First-principles data

unsupported 4-cation-layer ZrO2 (111) slab cleaved from the monoclinic P21/c phase, adsorbate-free; PBEsol on r²SCAN+rVV10 geometries (remark: not checked against measurements); surface energy (mean of both faces) 1.3 J m⁻²; energy with respect to the bulk monoclinic (P21/c) phase 496.2 meV per cation; magnitude of the vacuum potential step across the slab 0.00 eV
unsupported 5-cation-layer HfO2 (-101) slab cleaved from the monoclinic P21/c phase, adsorbate-free; r²SCAN+rVV10 (remark: not checked against measurements); surface energy (mean of both faces) 1.9 J m⁻²; energy with respect to the bulk monoclinic (P21/c) phase 801.2 meV per cation; magnitude of the vacuum potential step across the slab 0.00 eV
unsupported 6-cation-layer Hf0.5Zr0.5O2 (010) slab cleaved from the monoclinic P21/c phase, alternating Hf/Zr planes, 1 extra O in peroxide form per face per 27 Å² cell; HSE06 on r²SCAN+rVV10 geometries (remark: not checked against measurements); surface energy (mean of both faces, relative to the crystal and free O2 at 0 K) 1.4 J m⁻²; relative energy (references: bulk monoclinic P21/c and free O2, 0 K) 392.0 meV per cation; E_ads per O bound as peroxide (vs. bare film + O2, negative if favorable) 0.106 eV; magnitude of the vacuum potential step across the slab 0.01 eV; ionisation energy minus that of the adsorbate-free film (taken from the bulk valence band edge, mean of both sides) -0.02 eV
a free-standing (101) film of 6 cation layers cut from rutile (P42/mnm) TiO2, in-plane lattice relaxed, with areas as cut, bare; one-shot HSE06 on r²SCAN+rVV10 orbitals and geometries (remark: not checked against measurements); surface energy (mean of both faces) 1.1 J m⁻²